Computed values

formula, system, theory, remark, reaction energy ΔE for taking up the ligand [eV]
fluorinated monoclinic HfO₂(1̄11) surface at a F coverage of 18.3 nm⁻², "reaction HfBr3* + F* + SiBr4(g) → HfBr4* + SiFBr3(g) at a top Hf atom (originally bonded to 6 F; already out on the surface, 6.3 Å from its lattice site), rebuilt surface, 1.31 nm² simulation cell", RPBE//r²SCAN+rVV10, "not checked against measurements; a state may be metastable; the surface has many rebuilt forms, and lower ones may exist; the surface is metastable, as it has a lower form", 0.22
β-ZrF₄ (1̄11) surface, "reaction ZrH2* + F* + H2(g) → ZrH3* + HF(g) at a top Zr atom (originally bonded to 6 F), 1.80 nm² surface cell", RPBE//r²SCAN+rVV10, not checked against measurements, 1.73
fluorinated α-Al₂O₃(0001) with 10.2 F/nm², "reaction Al* + F* + NH3(g) → Al(NH2)* + HF(g) at a top Al atom (originally bonded to 3 F and 3 O), rebuilt surface, 1.37 nm² simulation cell", rev-vdW-DF2//r²SCAN+rVV10, "not checked against measurements; the surface has many rebuilt forms, and lower ones may exist", 0.00